{"formula": "gaseous Co(NH2)(cod)", "case": "name: amido(1,5-cyclooctadiene)cobalt", "xc": "ωB97X-D3(BJ)", "Hirshfeld charge on the Co atom [e]": 0.21, "Hirshfeld charge on the amido ligand [e]": -0.29, "Hirshfeld charge on the 1,5-cyclooctadiene ligand [e]": 0.08, "Hirshfeld spin population on the Co atom": 2.03, "Hirshfeld spin population on the amido ligand": 0.07, "Hirshfeld spin population on the 1,5-cyclooctadiene ligand": -0.10}
{"formula": "monoclinic zirconium dioxide", "sg": "No. 14", "case": "substitutional C impurity at the O site paired with a substitutional Ga impurity at the Zr site, charge state -3, at the O site coordinated by 4 Zr at 2.15–2.27 Å", "xc": "r2SCAN", "Bader charge of O (mean over 2 atoms 3.0 Å from the defect's centre) [e]": -1.32, "Bader charge of O (one atom 3.1 Å from the defect's centre) [e]": -1.31, "Bader charge of O (one atom 3.3 Å from the defect's centre) [e]": -1.31, "Bader charge of O (one atom 3.5 Å from the defect's centre, the lower in value of 2 sorts there) [e]": -1.37, "Bader charge of O (one atom 3.5 Å from the defect's centre, the higher in value of 2 sorts there) [e]": -1.31, "Bader charge of O (one atom 3.7 Å from the defect's centre) [e]": -1.37}
{"formula": "polar Pca2₁ ZrO2 containing Ho on 6.25% of cation sites together with compensating O-site vacancies on 1.56% of O sites", "case": "zero stress, single Zr30Ho2O63 SQS, homogeneous polarization switching via Pbcm, O ions crossing the cation planes", "xc": "HSE06 on r²SCAN+rVV10 geometries", "remark": "not checked against measurements", "switching barrier [meV per formula unit]": 164.0}
{"formula": "tetragonal BTO", "case": "substitutional Pb impurity at the Ba site", "xc": "r2SCAN", "remark": "the perfect host is probably unstable at 0 K", "Bader charge of the Pb atom (defect charge 0) [e]": 1.43}
{"formula": "the reaction H2* + Cl* → HCl* + H* on Si-terminated C54-TiSi2(111) precovered with 10.3 Cl per nm²", "case": "1.36 nm² cell", "xc": "RPBE//rev-vdW-DF2", "remark": "the layer has a lower arrangement that the search missed; the barrier may be far too high, as the path may not begin at the reactant's lowest pose; the surface itself rearranges; may include a further rebuilding of the surface; a lower path, on which other bonds change too, may exist", "energy of the transition state less that on the clean surface, both relative to the gas [eV]": 1.63}
{"formula": "vapor-phase conversion of RuCl4 to Ru(N(CH3)2)Cl3 by protonolysis with HN(CH3)2 (byproduct HCl)", "xc": "CCSD(T)//ωB97X-D3(BJ)", "remark": "the same calculation in ωB97M-V missed its lab check on transition metals' reaction enthalpies; a ground state's spin is unsure", "reaction enthalpy at 298 K [kJ/mol]": -61.6}
{"formula": "gas-phase dissociative electron attachment e⁻ + Y(iPr-fmd)3 → Y(iPr-fmd)2 + iPr-fmd⁻", "case": "iPr-fmd: N,N'-diisopropylformamidinato", "xc": "B2GP-PLYP-D3(BJ)//ωB97X-D3(BJ)", "remark": "not checked against measurements", "thermochemical threshold energy at 0 K [eV]": 3.47}
{"formula": "amorphous In-Zn oxide (In:Zn = 5:1)", "case": "O atom (bonded to 4 In; to 3 In without the defect; 2.33 Å from the defect) at an O vacancy with one H 3.7 Å away (charge -1; as H on metal; the missing O was bonded to 3 In; the metals nearest to the vacant site are In at 1.9 Å, In at 2.0 Å, In at 2.4 Å, In at 2.7 Å and Zn at 4.0 Å)", "xc": "r2SCAN", "remark": "not checked against measurements; a learned potential made the glass; the structure isn't a minimum in HSE06; it may ionize in a larger cell; metals trap two of the electrons, and in HSE06 such forms are almost never as stable as charge +1; without the cell's charged background, about 0.2 eV higher per unit of positive charge; with the core hole its sign may differ", "initial-state O 1s binding-energy shift (relative to its element's mean in the defect-free film) [eV]": -0.18, "initial-state O 1s binding-energy shift (relative to the same atom without the defect) [eV]": 0.09}
{"formula": "C on Si's site near the interface of nitrided SiO2 on the polar faces of 4H-SiC", "case": "5.8 Å inside 4H-SiC at interface 1 with nitrided SiO2 (Si face, (0001))", "xc": "HISS", "remark": "one site in one model; the same calculation in HSE06 missed its lab check", "transition level above valence band of 4H-SiC (+1/0) [eV]": 0.23}
{"formula": "surface dissociation step CH3OH* + * → CH2OH* + H* on Al/Ru-terminated RuAl(110)", "xc": "rev-vdW-DF2", "remark": "not checked against measurements", "reaction energy (each species adsorbed separately) [eV]": -0.24}
{"formula": "dangling bond on a Si atom back-bonded to three Si atoms, with S added, near the interface between HfO2 and Si(001)", "case": "0.6 Å beneath the top (001) surface of Si in contact with HfO2, interface 1", "xc": "HISS", "remark": "one site in one model; a nearby site is lower; a lower state of another sort isn't counted; the site was built around H, so may be tight; a lower structure may be missing; the passivant also bonds to other atoms; the defect moves or rebonds away from this site; not checked against measurements", "binding energy (positive if bound) relative to a free S atom (Fermi level at the VBM of Si) [eV]": 3.77}
{"formula": "amorphous indium zinc oxide with an atomic In:Zn ratio of 1:2", "case": "O atom (bonded to 1 In and 3 Zn; 3.07 Å from the defect) at an O vacancy with one H 2.9 Å away (charge -1; as H on metal; the missing O was bonded to 4 Zn; the metals nearest to the vacant site are Zn at 1.5 Å, Zn at 1.6 Å, Zn at 1.8 Å, Zn at 2.3 Å and Zn at 3.2 Å)", "xc": "LAK on r²SCAN geometries", "remark": "such values missed their lab check; a learned potential made the glass; it may ionize in a larger cell; metals trap two of the electrons, and in HSE06 such forms are almost never as stable as charge +1", "quadrupole coupling C_Q of ¹⁷O [MHz]": -3.06}